DFT results

Formula  Symmetry  System  Method  Remark  Result
1T-hafnium(IV) sulfide  P-3m1  Mg_i, with the pure elements as reservoirs  HSE06 hybrid DFT  a lower state may be missing; not checked against measurements  formation energy with the Fermi level at midgap -2.62 eV; q minimizing the formation energy E_f(q) at EF = Eg/2 above the VBM 2 e; energy of formation for net charge +2 with the electron chemical potential at the VBM -4.45 eV
ordered In0.125Al0.875N  Cm  Ir_Al, an ordered alloy, on the 4b site with 4 N neighbours at a mean 1.90 Å, with the pure elements as reservoirs  rev-vdW-DF2 with HSE06 band edges  not checked against measurements  formation energy with the Fermi level at midgap 7.42 eV; q minimizing the formation energy E_f(q) at EF = Eg/2 above the VBM 1 e
m-zirconium oxide  -  Cr_Zr, with the pure elements as reservoirs  r2SCAN with HSE06 band edges  not checked against measurements  formation energy with the Fermi level at midgap 5.39 eV; q minimizing the formation energy E_f(q) at EF = Eg/2 above the VBM -1 e
corundum-type gallia  -  B_Ga, with the pure elements as reservoirs  HSE06 hybrid DFT  not checked against measurements  formation energy with the Fermi level at midgap 0.26 eV; q minimizing the formation energy E_f(q) at EF = Eg/2 above the VBM 0.00 e; energy of formation for net charge 0 with the electron chemical potential at the VBM 0.26 eV
cubic boron monoarsenide  F-43m  Ru_i, with the pure elements as reservoirs  r2SCAN with HSE06 band edges  a lower state may be missing; not checked against measurements  formation energy with the Fermi level at midgap 4.99 eV; q minimizing the formation energy E_f(q) at EF = Eg/2 above the VBM 0.00 e
arsenic(III) selenide  C2/m  W_i, with the pure elements as reservoirs  rev-vdW-DF2 with HSE06 band edges  a lower state may be missing; not checked against measurements  formation energy with the Fermi level at midgap 1.84 eV; q minimizing the formation energy E_f(q) at EF = Eg/2 above the VBM 2 e
alpha-Si3N4  P31c  interstitial Na, with the pure elements as reservoirs  HSE06 hybrid DFT  a lower state may be missing; not checked against measurements  formation energy with the Fermi level at midgap -0.06 eV; q minimizing the formation energy E_f(q) at EF = Eg/2 above the VBM 1 e; energy of formation for net charge +1 with the electron chemical potential at the VBM -3.13 eV
calcium difluoride  Fm-3m  Sn_Ca, with the pure elements as reservoirs  r2SCAN with HSE06 band edges  not checked against measurements  formation energy with the Fermi level at midgap 6.08 eV; q minimizing the formation energy E_f(q) at EF = Eg/2 above the VBM 0.00 e
h-boron nitride  P6_3/mmc  Pt_i, with the pure elements as reservoirs  HSE06 hybrid DFT  a lower state may be missing; a hybrid suits this metal reservoir poorly; not checked against measurements  formation energy with the Fermi level at midgap 3.97 eV; q minimizing the formation energy E_f(q) at EF = Eg/2 above the VBM 0.00 e; energy of formation for net charge +2 with the electron chemical potential at the VBM 2.44 eV; energy of formation for net charge +1 with the electron chemical potential at the VBM 2.67 eV; energy of formation for net charge 0 with the electron chemical potential at the VBM 3.97 eV; energy of formation for net charge -2 with the electron chemical potential at the VBM 12.91 eV
YAl3N4  Cm  S_N, an ordered alloy, on the 2a site with 4 Al neighbours at a mean 2.02 Å, with the pure elements as reservoirs  rev-vdW-DF2 with HSE06 band edges  not converged with the cell's size; not checked against measurements  formation energy with the Fermi level at midgap -0.80 eV; q minimizing the formation energy E_f(q) at EF = Eg/2 above the VBM 1 e
cubic aluminium antimonide  -  Cr_i, with the pure elements as reservoirs  r2SCAN+rVV10 with HSE06 band edges  a lower state may be missing; not checked against measurements  formation energy with the Fermi level at midgap 1.64 eV; q minimizing the formation energy E_f(q) at EF = Eg/2 above the VBM 1 e
4H-carborundum  P6_3mc  Co_C, on the 2a site with 4 Si neighbours at a mean 1.89 Å, with the pure elements as reservoirs  r2SCAN with HSE06 band edges  not checked against measurements  formation energy with the Fermi level at midgap 4.56 eV; q minimizing the formation energy E_f(q) at EF = Eg/2 above the VBM 1 e
C-type scandium(III) oxide  -  C_Sc, on the 24d site with 6 O neighbours at a mean 2.12 Å, with the pure elements as reservoirs  HSE06 hybrid DFT  a hybrid suits this metal reservoir poorly; not checked against measurements  formation energy with the Fermi level at midgap 8.71 eV; q minimizing the formation energy E_f(q) at EF = Eg/2 above the VBM 1 e; energy of formation for net charge +1 with the electron chemical potential at the VBM 5.85 eV; energy of formation for net charge -1 with the electron chemical potential at the VBM 13.65 eV
ordered Ge0.25Si0.75  P-4m2  Sr_Si, an ordered alloy, on the 2g site with 2 Si + 2 Ge neighbours at a mean 2.38 Å, with the pure elements as reservoirs  r2SCAN with HSE06 band edges  not converged with the cell's size; not checked against measurements  formation energy with the Fermi level at midgap 2.92 eV; q minimizing the formation energy E_f(q) at EF = Eg/2 above the VBM 0.00 e
zinc-blende indium monoantimonide  F-43m  As_i, with the pure elements as reservoirs  rev-vdW-DF2 with HSE06 band edges  an unsure finite-size correction; a lower state may be missing; not checked against measurements  formation energy with the Fermi level at midgap 1.74 eV; q minimizing the formation energy E_f(q) at EF = Eg/2 above the VBM 1 e
zinc-blende GaAs  F-43m  Hf on Ga's site, with the pure elements as reservoirs  r2SCAN with HSE06 band edges  not checked against measurements  formation energy with the Fermi level at midgap 0.61 eV; q minimizing the formation energy E_f(q) at EF = Eg/2 above the VBM 1 e